DFT-HSE06 run on Mn2CrTiS6 (space group #146) (remark: not the ground state; doubtful: it includes the strain energy of another functional's geometry) finished: E_form = -1.04 eV/atom
DFT (LDA) run on Mg2Au2Ga (space group #43) finished: DOS near EF (about ±0.2 eV) = 0.311 states/eV per atom, energy relative to the Immm phase = 19.88 meV per atom
PET-OMAD-S (machine-learned potential) run on Rb3Nb2S11 (space group #15) finished: shear modulus (VRH average) = 6.31 GPa, VRH-averaged elastic modulus E = 16.09 GPa, Poisson's ratio (Hill) = 0.275, vL (polycrystal) = 2.604 km s⁻¹, isotropic aggregate VS = 1.450 km s⁻¹, Debye temperature derived from elastic moduli = 159.2 K
MACE-MPA-0 (machine-learned potential) run on Sn3Ge12C (space group #156) finished: V/N = 24.2 Å^3/atom
DFT-PBEsol run on TaCu3 (space group #59) (remark: doubtful) finished: Im(ñ) at 193 nm = 2.192
DFT-r2SCAN run on Sn3Ge7Si2 (space group #8), (010)-plane biaxial strain: -2% finished: V/N = 24.4 Å^3/atom
mBJ run on epsilon-iron monosilicide finished: absorption edge at α = 10 μm⁻¹ = 0.990 eV, reflectivity at 589 nm = 51.05 %, index of refraction at 589 nm = 4.695, Im(ñ) at 589 nm = 2.436, index of refraction at 193 nm = 2.800, Im(ñ) at 193 nm = 2.332
MEAM (force field) run on Co7Al (space group #225), (001)-plane biaxial strain: +1.5% finished: strain energy per atom = 2.965 meV per atom, mean in-plane normal stress in the tension-positive convention = 2.580 GPa
DFT-r2SCAN run on SrRh6Sn3As (space group #187) finished: calculated E_gap = 0.00 eV
DFT-HSE06 run on TaGeW2Si2 (space group Amm2), at 15 GPa finished: calculated E_gap = 0.00 eV
SevenNet-l3i5 (machine-learned potential) run on copper(II) tantalate (space group #65) finished: V/N = 11.7 Å^3/atom
DFT-HSE06 run on Ti2GaN (space group #166) finished: V/N = 12.8 Å^3/atom
DFT-PBEsol run on TiCo5Ni4 (space group #123) finished: V/N = 10.9 Å^3/atom
DFT-HSE06 run on K2NiPbO4 (space group #10), non-spin-polarized finished: calculated E_gap = 0.54 eV
r2SCAN+rVV10 run on C12O12Ru4S4 (space group #217), P = 1.5 GPa finished: electron band mass = 2.78 m_0
PBEsol+DMFT run on CrMnCo4Al2 (space group R-3m) finished: maximum long-time d-shell magnetic moment in the paramagnetic phase = 3.281 Bohr magnetons, largest instantaneous d-shell magnetic moment = 3.493 Bohr magnetons
DFT-r2SCAN run on NbAu6Ag (space group #12), uniaxial [001] strain of -1.2% finished: distance from Ag to its farthest first-shell neighbor = 2.972 Å, mean lateral strain ε_lat = 0.507 %
DFT (LDA) run on Cs2NaNF6 (space group Fm-3m) finished: V/N = 14.4 Å^3/atom
rev-vdW-DF2 run on SnV3S5Te3 (space group P3m1) finished: V/N = 21.3 Å^3/atom
AM05 run on Mg3Cu2Zn2P4 (space group #164), uniaxial [11-20] strain of -1.6% finished: DOS near EF (about ±0.4 eV) = 0.068 states/eV per atom
DFT-HSE06 run on NaSc2AsO6 (space group #146) finished: E_form = -2.62 eV/atom
DFT-r2SCAN run on NaAu3HfTe4 (space group P-43m), +3.6% biaxial strain in the (001) plane finished: directionally averaged hole effective mass (harmonic mean) = 0.352 m_0, strain energy per atom = 11.47 meV per atom, mean in-plane normal stress in the tension-positive convention = 1.616 GPa
PET-OMAD-S (machine-learned potential) run on Rh2ZnPdBi8 (space group Pmmm) finished: total-energy difference E − E(ordered I4/mmm) = 2.105 meV per atom
DFT-PBEsol run on Pd9AuSn2 (space group P4/mmm) finished: E_form = -0.36 eV/atom
DFT-HSE06 run on Pb3Cd2S5 (space group #160) finished: calculated E_gap = 1.70 eV
DFT-r2SCAN run on Na2CdSiS4 (space group #121) (remark: without LO-TO splitting) finished: maximum zone-center phonon frequency (no LO-TO splitting) = 525 1/cm
DFT-r2SCAN run on CoAgSb6 (space group #148) finished: calculated E_gap = 0.00 eV
PET-OMat-S (machine-learned potential) run on Ni4Pt3 (space group #44) finished: B0 = 214 GPa
SevenNet-l3i5 (machine-learned potential) run on Rb2CuCrI6 (space group #164) finished: V/N = 39.0 Å^3/atom
MS1 run on SrRh2SiGe (space group #129) (remark: doubtful: it includes the strain energy of another functional's geometry) finished: energy relative to the Cm phase = 88.26 meV per atom
DFT-r2SCAN run on Sn4H8N2S2 (space group C2/c), -1% biaxial strain in the (001) plane finished: directionally averaged hole effective mass (harmonic mean) = 2.329 m_0
r2SCAN+rVV10 run on silicon phosphide (space group #186) (remark: doubtful: it includes the strain energy of another functional's geometry) finished: energy relative to the Cmc21 phase = 234.3 meV per atom